First-principles data

Within r²SCAN, a neutral Ge-on-Hf antisite in Hf2GeSb [P63/mmc] (32-atom cell) is found to have an average DOS within approximately ±0.4 eV of the Fermi level of 0.417 states/eV per atom.
Within r²SCAN, a bismuth substitutional on germanium (BiGe) in Ti4Co7Ge6 [Im-3m] (1 in 12) is found to have an average DOS within approximately ±0.4 eV of the Fermi level of 0.776 states/eV per atom.
Within MS0, a neutral missing ruthenium atom (VRu) (site 3 of 3) in Ru5CoAl6 [P4/mmm] (24-atom cell) is found to have an average DOS within approximately ±0.4 eV of the Fermi level of 0.623 states/eV per atom.
MgTi [P4/nmm] was studied in HSE, where its average DOS within approximately ±0.4 eV of the Fermi level equals 0.449 states/eV per atom.
Within DFT-LDA, C substituting for N (next to 3 Hf and 3 Sc) in Sc2HfN3 [P-3m1] (1 in 12) is found to have an average DOS within approximately ±0.4 eV of the Fermi level of 0.161 states/eV per atom.
rocksalt scandium monosulfide was studied in TPSS, where its average DOS within approximately ±0.4 eV of the Fermi level equals 0.544 states/eV per atom.
A neutral calcium-on-aluminum antisite (CaAl) in Ca2RhAl3 [R-3m] (24-atom cell) was studied in r²SCAN, where its average DOS within approximately ±0.4 eV of the Fermi level equals 0.487 states/eV per atom.
A neutral iridium-on-germanium antisite (IrGe) in CaIr2SiGe [P4/nmm] (30-atom cell) was studied in HSE, where its average DOS within approximately ±0.4 eV of the Fermi level equals 0.308 states/eV per atom.